Computed values

Crystal & Case & Functional & Mean bond length ⟨r⟩ of the stretching bonds [Å] & Cartesian spring constant between the bonded atoms along the internuclear axis [eV/Å²] \\
\hline
Q³ α-cristobalite SiO$_{2}$(101) surface (4.9 SiOH nm⁻²) & band of the O-H stretch of OH bonded to Ru and Si (one mode per cell) at the reacting site before the step O-Ru(C5H5)* + HCOOH → O-Ru(O2CH)* + CpH (earlier: RuCp2 binds at O-H and loses Cp as CpH), cell area 1.6 nm² & r²SCAN+rVV10 & 0.963 & 48.7 \\